Simulation summary

rhombohedral NaGeP (space group R3m, no. 160), neutral native sodium interstitial, 48-site supercell, all Δμ = 0 relative to the elemental phases
functional: PET-OMat-S (machine-learned potential)
energy of formation: 0.92 eV

tetragonal MgPt6Sn (space group P4/mmm, no. 123)
functional: mBEEF
near-Fermi-level density of states (DOS, window half-width ≈ 0.4 eV): 0.584 states/eV per atom

orthorhombic LaBrI2 (space group Cmcm, no. 63)
functional: MACE-MPA-0+D3(BJ) (machine-learned potential)
V/N: 36.9 Å^3/atom

orthorhombic In6Ga2As4SbP3 (space group Fmm2, no. 42)
functional: r2SCAN
hole effective mass mh* harmonically averaged over directions: 0.087 m0
energy of mixing ΔE_mix (reference states: In3GaAs2Sb2 and In3GaAs2P2, both in space group Pmm2): 5.103 meV/atom

orthorhombic SrSc2TiO6 (space group Pmn21, no. 31), neutral oxygen-site vacancy (site 1 of 4), 40-site supercell, all Δμ = 0 relative to the elemental phases
functional: r2SCAN
energy of formation: 5.79 eV

K2AgAuS2 (space group C2/m), (010) surface, 12.6 Å film
functional: r2SCAN
ionization energy: 4.78 eV

D03 Fe3Ga, gallium-site lead, sublattice concentration 1/8
functional: r2SCAN+rVV10
remark: doubtful
net μ_spin per cell: 60.93 Bohr magnetons

θ-TaN (space group P-6m2), V substituting for Ta, 1 in 18
functional: PBEsol+DMFT
largest screened d-shell local moment in the paramagnetic phase: 0.081 Bohr magnetons
largest instantaneous d-shell magnetic moment: 1.649 Bohr magnetons

tetragonal Au2In (space group I4/mcm, no. 140), (101) surface, 11.4 Å thick film
functional: LDA
work function Φ: 4.75 eV

tetragonal Ir2CoZn (space group I-4m2, no. 119), (100) surface, 9.2 Å thick film
functional: r2SCAN
remark: doubtful
near-Fermi-level density of states (DOS, window half-width ≈ 0.2 eV): 0.770 states/eV per atom
DOS spin polarization near EF: -16.28 %

tetragonal Ag2HgSnTe4 (space group I-42m, no. 121), neutral tellurium antisite on the silver site, cell size N_atoms = 32
functional: HSE06
computed energy of the lowest unoccupied state relative to the highest occupied state: 0.000 eV

monoclinic Zr3PdNi3As4 (space group Pm, no. 6), neutral arsenic-site vacancy (next to 2 Ni, 2 Pd and 3 Zr), 33-site supercell, all Δμ = 0 relative to the elemental phases
functional: HSE06
remark: doubtful: it includes the strain energy of another functional's geometry
energy of formation: 3.42 eV

hexagonal CaZn2Ga3 (space group P6/mmm, no. 191), zinc-site indium, sublattice concentration 1/12
functional: HSE06
near-Fermi-level density of states (DOS, window half-width ≈ 0.4 eV): 0.312 states/eV per atom

orthorhombic PdAu3In (space group Cmcm, no. 63)
functional: MACE-MPA-0 (machine-learned potential)
E_f: -0.22 eV/atom

orthorhombic Nb2W2Mo (space group Fmm2, no. 42), (110) surface, 6.5 Å thick film
functional: AM05
near-Fermi-level density of states (DOS, window half-width ≈ 0.2 eV): 1.031 states/eV per atom

RhCu5, (010) film, ~7 Å thick
functional: r2SCAN
near-Fermi-level density of states (DOS, window half-width ≈ 0.2 eV): 0.487 states/eV per atom

Hf4AuZnC2 (space group P-6m2)
functional: r2SCAN
V/N: 16.3 Å^3/atom

ZrNb5N6 (space group R32), neutral Nb-on-Zr antisite, 48-atom cell, from the pure elements
functional: r2SCAN
energy of formation: 1.02 eV

tetragonal RhIn4 (space group P4/mmm, no. 123)
functional: PBEsol
E_f: -0.16 eV/atom

triclinic CrAu8Ag2 (space group P-1, no. 2)
functional: PBEsol
remark: not the ground state
V/N: 16.7 Å^3/atom

orthorhombic La4Pt3Cu (space group Pmm2, no. 25), platinum-site palladium (site 3 of 3), sublattice concentration 1/12
functional: BEEF-vdW
remark: doubtful: it includes the strain energy of another functional's geometry
substitution energy E_sub: 0.74 eV

monoclinic Co3Ni5 (space group P2/m, no. 10), neutral interstitial carbon atom, cell size N_atoms = 32
functional: HSE06
remark: doubtful: the cells may be in different spin or electronic states, so their differences needn't come from the stated change
near-Fermi-level density of states (DOS, window half-width ≈ 0.4 eV): 0.281 states/eV per atom
DOS spin polarization near EF: -22.59 %
net μ_spin per cell: 37.97 Bohr magnetons
highest spin moment of any atom: 2.181 Bohr magnetons

rhombohedral BaLa2RuO6 (space group R-3, no. 148), neutral barium antisite on the lanthanum site, cell size N_atoms = 40
functional: r2SCAN
net μ_spin per cell: 9 Bohr magnetons
highest spin moment of any atom: 1.794 Bohr magnetons

monoclinic InNbO4 (indium niobate) (space group P2/c, no. 13), indium-site aluminum, sublattice concentration 1/4
functional: B3LYP
computed largest energy gap near the Fermi level: 5.126 eV
computed energy of the lowest unoccupied state relative to the highest occupied state: 5.126 eV

rhombohedral La8Ge3Se5 (space group R-3m, no. 166), selenium-site phosphorus (site 1 of 3), sublattice concentration 1/10
functional: SevenNet-l3i5 (machine-learned potential)
substitution energy E_sub: 0.79 eV

monoclinic MgSn4ZnO6 (space group Cm, no. 8), sheet, 2 monolayers
functional: r2SCAN+D3(BJ)
remark: doubtful
CBM depth below vacuum: 3.39 eV

TiSnS4 (space group P21/c), (001) surface, 9.1 Å film
functional: N12
remark: doubtful: it includes the strain energy of another functional's geometry
surface formation energy: -0.42 J m-2

monoclinic PbSnSSe (space group Cm, no. 8), sulfur-site bromine (site 1 of 2), sublattice concentration 1/9
functional: HSE06
computed largest energy gap near the Fermi level: 0.486 eV
computed energy of the lowest unoccupied state relative to the highest occupied state: 0.000 eV

VPt3S4Se4, sheet
functional: HISS
computed largest energy gap near the Fermi level: 1.416 eV
computed energy of the lowest unoccupied state relative to the highest occupied state: 1.416 eV
highest spin moment of any atom: 1.254 Bohr magnetons

orthorhombic Ta3Mo (space group Imma, no. 74), (110) surface, 7.9 Å thick film
functional: PBEsol
near-Fermi-level density of states (DOS, window half-width ≈ 0.2 eV): 1.099 states/eV per atom

SrNiF4 (space group Cmc21)
functional: PBEsol
remark: not the ground state
net magnetic moment μ: 0.33 μB/atom

tetragonal Ti4Nb4Rh (space group I4/mmm, no. 139), niobium-site vanadium, sublattice concentration 1/12
functional: r2SCAN
near-Fermi-level density of states (DOS, window half-width ≈ 0.4 eV): 1.294 states/eV per atom